DFT results

- Ge5STe4 [Cm]: GGA-PBEsol theoretical E_g^dir 0.438 eV
- orthorhombic ZrSiO4 [Cmmm, orthorhombic]: PW91 theoretical band gap 1.41 eV [lab value: ZrSiO4 (amorphous): band gap 6.0 eV]